{"compound": "ordered K0.5Cs0.5AlSi", "space_group": "P4mm", "method": "MACE-MPA-0 (machine-learned potential)", "lowest optical phonon at the zone centre (negative if imaginary) [cm⁻¹]": 68.18}
{"compound": "SnB2TiS6", "space_group": "R-3", "system": "+1% biaxial (0001) strain at constant perpendicular cell length", "method": "HSE", "lowest optical phonon at the zone centre (negative if imaginary) [cm⁻¹]": -34.39}
{"compound": "Sc2TiB6", "space_group": "P6/mmm", "method": "PBEsol+DMFT", "calculated band gap [eV]": 0.00}
{"compound": "ordered Mg0.5Zn0.5SnAs2", "space_group": "I-4", "method": "GW (G₀W₀@r2SCAN)", "calculated smallest direct gap [eV]": 0.975}
{"compound": "In5AlAs3Bi3", "space_group": "P3m1", "method": "r²SCAN", "lowest optical phonon at the zone centre (negative if imaginary) [cm⁻¹]": 19.53}
{"compound": "KGeP", "space_group": "P3m1", "method": "DFT-LDA", "lowest optical phonon at the zone centre (negative if imaginary) [cm⁻¹]": 107.8}
{"compound": "PdIn", "space_group": "P63/mmc", "system": "on the lattice of AuIn", "method": "TM", "density of states within about 0.2 eV of the Fermi level [states/eV per atom]": 0.396, "mean Fermi velocity [10⁵ m/s]": 8.404}
{"compound": "BaTa2O6", "space_group": "Pbam", "method": "PET-OMat-S+D3(BJ) (machine-learned potential)", "remark": "without LO-TO splitting", "highest zone-center phonon [cm⁻¹]": 826}
{"compound": "TbMn2B2", "space_group": "I4/mmm", "method": "HSE", "remark": "not the ground state", "magnetic moment [μB per atom]": 2.77}
{"compound": "RbKPtC2", "space_group": "P3m1", "method": "GGA-PBEsol", "remark": "without LO-TO splitting", "highest zone-center phonon [cm⁻¹]": 1807}
{"compound": "RbMgSbCl6", "space_group": "P312", "method": "AM05", "remark": "doubtful: it includes the strain energy of another functional's geometry", "formation energy [eV per atom]": -1.44}
{"compound": "ordered Ge0.125Si0.875", "space_group": "P3m1", "method": "r²SCAN", "remark": "without LO-TO splitting", "highest zone-center phonon [cm⁻¹]": 506}